DFT results

DFT-r2SCAN predicts that amorphous Ta50Si20N30 with one added In atom (geometry-optimized from the largest cavities, site average) (remark: a learned potential made the glass) has a q_Bader(In) at the energy minimum of -0.16 e, a volume enclosed by the zero-flux surfaces around In at its equilibrium site of 19.3 Å^3, an In magmom, relaxed site of 0.0 μ_B and a distance from In to its nearest neighbor at rest of 2.52 angstrom.
r²SCAN (VASP) gives In on Si's site at the intrinsic stacking fault on (111) in SiC (F-43m) (charge -1) a QTAIM charge of In in the site adjacent to the fault plane of 1.2 e, a distance from In on the site closest to the fault plane to its nearest C neighbor of 2.125 angstrom, a distance of the In atom from its nominal position when occupying the site nearest the fault plane of 0.01 angstrom, a QTAIM charge of In at a site remote from the fault of 1.2 e, a shortest In–C bond length far from the fault of 2.122 angstrom and an off-center displacement of In far from the fault of 0.00 angstrom.